DFT results

Zr4GeSb2 (space group I4/mcm) | DFT (PBE) | E_form -0.69 eV/atom